DFT results

| Formula | Space group | Theory | Debye temperature from elastic constants [K] |
|---|---|---|---|
| Y2AgC | R-3m | PBEsol | 294.2 |